Q: What does r2SCAN+rVV10 give for ZnSe (110) [F$\bar{4}$3m] deposited on InS (010) [Pnnm]?
A: The work per unit area to separate the interface into two free surfaces is 0.769 J/m2, the minimum interfacial distance is 2.26 Å and the interfacial dipole energy is -0.996 eV.

Task: estimate the r2SCAN+rVV10 result for Fm-3m YSe(100) on I4/mcm Fe2B(101).
Answer: work per unit area to separate the interface into two free surfaces 1.99 J/m2, minimum interfacial distance 2.59 Å and ΔΦ (YSe relative to Fe$_2$B) -1.55 eV

Task: estimate the r2SCAN+rVV10 result for TiO$_2$ (100) [P4$_2$/mnm] deposited on BeO (11$\bar{2}$0) [P6$_3$mc].
Answer: work per unit area to separate the interface into two free surfaces 1.04 J/m2, minimum interfacial distance 1.58 Å and interfacial dipole energy 0.158 eV

Task: estimate the r2SCAN+rVV10 result for Ho$_2$O$_2$Se (01$\bar{1}$1) [P$\bar{3}$m1] deposited on Bi$_2$Te$_3$ (0001) [R$\bar{3}$m], lattice match 2.
Answer: work per unit area to separate the interface into two free surfaces 0.326 J/m2, minimum interfacial distance 3.14 Å and interfacial dipole energy 0.0674 eV

Task: estimate the r2SCAN+rVV10 result for Mg (10$\bar{1}$1) [P6$_3$/mmc] deposited on TiRu (110) [Pm$\bar{3}$m].
Answer: work per unit area to separate the interface into two free surfaces 2.64 J/m2, minimum interfacial distance 2.67 Å and ΔΦ (Mg relative to TiRu) -0.751 eV

Q: What does r2SCAN+rVV10 give for KF (100) [Fm$\bar{3}$m] deposited on Na$_3$PaF$_8$ (001) [I4/mmm]?
A: The work per unit area to separate the interface into two free surfaces is 0.430 J/m2, the minimum interfacial distance is 2.12 Å and the interfacial dipole energy is 1.03 eV.

Q: What does r2SCAN+rVV10 give for R-3c LaAlO3(10-14) on F-43m AlP(110)?
A: The work per unit area to separate the interface into two free surfaces is 2.08 J/m2, the minimum interfacial distance is 1.79 Å and the interfacial dipole energy is -2.10 eV.

Task: estimate the r2SCAN+rVV10 result for Pt (111)/CaO (001) (rock salt type) (remark: this method failed a lab check: a work of adhesion's change between two substrates).
Answer: reversible work per unit area to separate the interface into two free surfaces 1.19 J/m2, work of adhesion (capped at twice the metal surface energy) 1.19 J/m2 and Young's contact angle 116 deg

Task: estimate the r2SCAN+rVV10 result for Nb$_3$Te (111) [Pm$\bar{3}$n] deposited on Au (111) [Fm$\bar{3}$m].
Answer: work per unit area to separate the interface into two free surfaces 3.24 J/m2, minimum interfacial distance 2.76 Å and ΔΦ (Nb$_3$Te relative to Au) -1.68 eV

Task: estimate the r2SCAN+rVV10 result for Ac (111) [Fm$\bar{3}$m] deposited on SrAl$_4$O$_7$ (100) [C2/c] (remark: this method failed a lab check: work of separation).
Answer: work per unit area to separate the interface into two free surfaces 1.15 J/m2

Q: What does r2SCAN+rVV10 give for AgGaSe$_2$ (101) [I$\bar{4}$2d] deposited on Ba$_2$HfS$_4$ (110) [I4/mmm]?
A: The work per unit area to separate the interface into two free surfaces is 0.629 J/m2, the minimum interfacial distance is 2.28 Å and the interfacial dipole energy is 0.627 eV.

Q: What does r2SCAN+rVV10 give for Pcca BiGaO3(001) on F-43m AlAs(110)?
A: The work per unit area to separate the interface into two free surfaces is 1.44 J/m2, the minimum interfacial distance is 1.78 Å and the interfacial dipole energy is -0.542 eV.

Q: What does r2SCAN+rVV10 give for RuO$_2$ (100) [P4$_2$/mnm] deposited on BiI$_3$ (01$\bar{1}$2) [R$\bar{3}$] (remark: this method failed a lab check: work of separation)?
A: The work per unit area to separate the interface into two free surfaces is 0.466 J/m2.

Q: What does r2SCAN+rVV10 give for SrSi$_6$N$_8$ (010) [Imm2] deposited on Al$_2$O$_3$ (0001) [R$\bar{3}$c]?
A: The work per unit area to separate the interface into two free surfaces is 2.09 J/m2, the minimum interfacial distance is 1.60 Å and the interfacial dipole energy is 0.840 eV.

Task: estimate the r2SCAN+rVV10 result for Li$_3$N (10$\bar{1}$0) [P6/mmm] deposited on InSe (0001) [P$\bar{6}$m2].
Answer: work per unit area to separate the interface into two free surfaces 0.388 J/m2, minimum interfacial distance 2.55 Å and interfacial dipole energy -1.57 eV

Task: estimate the r2SCAN+rVV10 result for KAgO (110) [I4/mmm] deposited on AlInN$_2$ (110) [Pmc2$_1$] [wurtzite (10-10)].
Answer: work per unit area to separate the interface into two free surfaces 0.991 J/m2, minimum interfacial distance 2.30 Å and interfacial dipole energy -3.23 eV